Calculated properties

We ran PBEsol on Zr substituting for Nb in NbMo7 [R-3m] (1 in 4) and found that its substitution energy E_sub is 0.19 eV. We ran MS-B86bl on Ru-site Ag (14-fold site) in orthorhombic Ru₆GeSi₅ [Pmmm, No. 47] (1 out of 12) (remark: doubtful: it includes the strain energy of another functional's geometry) and found that its substitution energy E_sub is 3.56 eV. We ran r2SCAN on Ge-site Al in orthorhombic iron cobalt germanide Fe₂Co₅Ge [Pbam, No. 55] (1 out of 4) and found that its substitution energy E_sub is -0.66 eV. We ran HSE06 on Ga-site Tl in MAX-phase GaTi₂C (1 out of 8) and found that its substitution energy E_sub is 0.88 eV. When S-site Se (site 2 of 3) in orthorhombic Ag₂GeSbS₄ [Pmn2₁, No. 31] (1 out of 16) is calculated with PBEsol (remark: doubtful: it relaxed to a cell whose proportions differ from the given one's by over 8%), the substitution energy E_sub is 0.14 eV. When Ge-site Be in rhombohedral GeBi₂Te₄ [R3̄m, No. 166] (1 out of 4) is calculated with r2SCAN+rVV10, the substitution energy E_sub is 0.12 eV. We ran PET-OMat-S (machine-learned potential) on Cu-site Li in cubic intermetallic NiCuAl₂ [Fm3̄m, No. 225] (1 out of 8) and found that its substitution energy E_sub is 0.00 eV. We ran PBEsol on Si-site Co (site 3 of 4) in rhombohedral ordered Si₀.₅Ge₀.₅ [R3, No. 146] (1 out of 24) and found that its substitution energy E_sub is 1.40 eV. We ran r2SCAN on Se-site S in orthorhombic germanium(II) selenide (1 out of 16) (remark: doubtful: it includes the strain energy of another functional's geometry) and found that its substitution energy E_sub is -0.10 eV. When Hf-site Sc (site 2 of 2) in trigonal hafnium tantalum niobium carbide Hf₃Ta₂NbC₆ [P3̄m1, No. 164] (1 out of 9) is calculated with PET-OMat-S (machine-learned potential), the substitution energy E_sub is 0.32 eV. We ran HSE06 on Sc-site Zr (site 1 of 2) in rhombohedral Sc₂MgGeO₆ [R3, No. 146] (1 out of 14) and found that its substitution energy E_sub is 2.58 eV. We ran r2SCAN on Hf-site Nb (site 1 of 3) in monoclinic scandium hafnium carbide ScHf₅C₆ [C2/m, No. 12] (1 out of 20) and found that its substitution energy E_sub is 0.14 eV.